Calculated properties

[DFT (r2SCAN)] Na2SiAs2 in Ibam: hole mass parallel to the c-axis = 0.71 m_e, a-axis hole effective mass = 1.5 m_e, hole effective mass along [010] = 6.4 m_e